Formula	Space group	Method	Remark	Result
Sc3Ga3Al2O12	Ia-3d	PBEsol	without LO-TO splitting	top zone-centre optical mode 799 cm-1
Ra2WO5	Pna21, No. 33	G0W0@r2SCAN (with r2SCAN's spin-orbit coupling added)	-	calculated Eg^dir (G0W0+SOC) 4.89 eV; calculated energy of the minimum direct gap above Eg in G₀W₀ with SO coupling 0.11 eV